crystal & symmetry & functional & result & experimental value \\
\hline
AcBaN$_4$NbOZr & P4mm & r2SCAN meta-GGA & ρ$_{calc}$ 7.20 g/cm^3; energy relative to competing phases 183 meV per atom; cohesive energy (E$_{coh}$) 6.09 eV per atom; DOS at the Fermi level 0.15 per eV per atom & - \\
Ge$_6$Rh$_6$Y$_4$Zr & Im$\bar{3}$m & r2SCAN meta-GGA & ρ$_{calc}$ 8.11 g/cm^3; cohesive energy (E$_{coh}$) 5.57 eV per atom; DOS at the Fermi level 0.337 per eV per atom & - \\
Mn$_2$Nb$_3$Pd & I4$_1$/amd & r2SCAN meta-GGA & ρ$_{calc}$ 8.38 g/cm^3; energy relative to competing phases 163 meV per atom; cohesive energy (E$_{coh}$) 5.00 eV per atom; DOS at the Fermi level 0.79 per eV per atom & - \\
OTl$_2$ & P$\bar{3}$m1 & r2SCAN+rVV10 & ρ$_{calc}$ 10.32 g/cm^3; energy relative to competing phases -82 meV per atom; cohesive energy (E$_{coh}$) 3.20 eV per atom & OTl2 (R-3m): cohesive energy 2.69 eV per atom (heats of formation); OTl2 (rhombohedral, R-3m): density 10.36 g/cm³ \\